Calculations on Al2MgSiN4 [Pnma] with DD-r2SCANH yield a minimum direct energy gap less the fundamental gap with the dielectric-dependent hybrid DD-r²SCANH of 0.12 eV.
Calculations on LaGeSbO6 [P312] with DD-r2SCANH with spin-orbit coupling yield a minimum direct energy gap less the fundamental gap with the dielectric-dependent hybrid DD-r²SCANH of 0.16 eV.